First-principles data

formula, space group, system, functional, remark, result
zinc-blende GeSi, -, Fe at an interstitial site (Fe_{i}), r²SCAN with HSE06 band edges, a lower state may be missing; such peaks were too low in GaN, luminescence peak if a centre of charge +1 captures an electron radiatively 0.67 eV
rhombohedral LaAlO3, R-3c, Sn at the La position (Sn_{La}), r²SCAN with HSE06 band edges, such peaks were too low in GaN; this method missed its lab check on levels, luminescence peak if a centre of charge +1 captures an electron radiatively 1.11 eV
zinc-blende GaSb, -, Zr at the Ga position (Zr_{Ga}), r²SCAN+rVV10 with HSE06 band edges, an unsure finite-size correction; such peaks were too low in GaN; this method missed its lab check on levels, luminescence peak if a centre of charge +1 captures an electron radiatively 0.43 eV
2H-WS2, -, Au at an interstitial site (Au_{i}), r²SCAN+rVV10 with HSE06 band edges, a lower state may be missing; a charge may not be stable; such peaks were too low in GaN, emission maximum assuming radiative hole capture by a center of charge 0 0.97 eV